Computed values

rutile tin dioxide (P42/mnm), N_O–V_O center
functional: HSE06
remark: N_O–v_O(+6) may not be converged; the host may rearrange around N_O–v_O(+6)
(6+/2+) charge transition level above the VBM: 0.20 eV
(6+/2+) charge transition level below the CBM: 2.64 eV

ThNI (P4/nmm), S on N's site
functional: r²SCAN+rVV10 with HSE06 band edges
(1+/0) charge transition level above the VBM: 3.67 eV
(1+/0) charge transition level below the CBM: 0.04 eV

CdZn7Se8 (F-43m), Se on Cd's site
functional: DD-RSH-CAM
(2+/1+) charge transition level above the VBM: 0.54 eV
(2+/1+) charge transition level below the CBM: 2.29 eV
(1+/0) charge transition level above the VBM: 1.04 eV
(1+/0) charge transition level below the CBM: 1.78 eV
(0/1-) charge transition level above the VBM: 2.31 eV
(0/1-) charge transition level below the CBM: 0.52 eV

alpha-strontium aluminate, Cl_O, 2a site at (0.34, 0.5, 0.33)
functional: DD-RSH-CAM
(1+/1-) charge transition level above the VBM: 6.74 eV
(1+/1-) charge transition level below the CBM: 1.56 eV

2H-tin disulfide, S_Sn
functional: HSE06
remark: further charges may be stable
(1+/0) charge transition level above the VBM: 0.26 eV
(1+/0) charge transition level below the CBM: 2.05 eV

GaPSeS3 (P1), interstitial Se
functional: r²SCAN with HSE06 band edges
remark: further charges may be stable
(2+/0) charge transition level above the VBM: 0.60 eV
(2+/0) charge transition level below the CBM: 2.54 eV
(0/2-) charge transition level above the VBM: 2.94 eV
(0/2-) charge transition level below the CBM: 0.19 eV

monoclinic Ho2Si4CN6 (P21/c), C_N, at (0.46, 0.71, 0.99) on a 4e lattice site
functional: r²SCAN with HSE06 band edges
remark: 4f levels left out
(1+/0) charge transition level above the VBM: 0.49 eV
(1+/0) charge transition level below the CBM: 3.93 eV
(0/1-) charge transition level above the VBM: 1.62 eV
(0/1-) charge transition level below the CBM: 2.80 eV

Sr3TeS2 (Immm), interstitial Sr
functional: r²SCAN+rVV10 with HSE06 band edges
remark: further charges may be stable
(2+/1+) charge transition level above the VBM: 2.48 eV
(2+/1+) charge transition level below the CBM: 0.16 eV
(1+/0) charge transition level below the CBM: 0.04 eV

YScO2Se (P21/m), Y vacancy
functional: HSE06
(1-/3-) charge transition level above the VBM: 0.93 eV
(1-/3-) charge transition level below the CBM: 2.32 eV

Li3NbO4 (I-43m), Cl on O's site, site 24g at 0.12 0.12 0.64
functional: HSE06
(1+/0) charge transition level above the VBM: 4.38 eV
(1+/0) charge transition level below the CBM: 1.26 eV
(0/1-) charge transition level above the VBM: 4.73 eV
(0/1-) charge transition level below the CBM: 0.91 eV

anatase TiO2 (I41/amd), interstitial Co
functional: HSE06
remark: further charges may be stable
(3+/2+) charge transition level above the VBM: 2.01 eV
(3+/2+) charge transition level below the CBM: 1.66 eV
(2+/1+) charge transition level above the VBM: 3.57 eV
(2+/1+) charge transition level below the CBM: 0.10 eV

monoclinic zinc metaarsenite (P21/c), Zn_As, at (0.01, 0.73, 0.09) on a 4e lattice site
functional: r²SCAN+rVV10 with HSE06 band edges
remark: further charges may be stable
(0/1-) charge transition level above the VBM: 1.42 eV
(0/1-) charge transition level below the CBM: 3.42 eV

monoclinic Cu2HgSiTeS3 (Cm), F_Te
functional: r²SCAN with HSE06 band edges
(1+/1-) charge transition level above the VBM: 0.78 eV
(1+/1-) charge transition level below the CBM: 0.43 eV

tetragonal silver zinc vanadium oxide (AgZnVO4) (I-4), Vac_Ag
functional: HSE06
remark: further charges may be stable
(0/1-) charge transition level above the VBM: 0.77 eV
(0/1-) charge transition level below the CBM: 3.00 eV

alpha-beryllium oxide, Li_i
functional: HSE06
remark: further charges may be stable
(1+/0) charge transition level above the VBM: 8.53 eV
(1+/0) charge transition level below the CBM: 1.04 eV

cristobalite-type boron phosphate (I-4), C_O
functional: r²SCAN with HSE06 band edges
(1-/2-) charge transition level above the VBM: 7.34 eV
(1-/2-) charge transition level below the CBM: 2.17 eV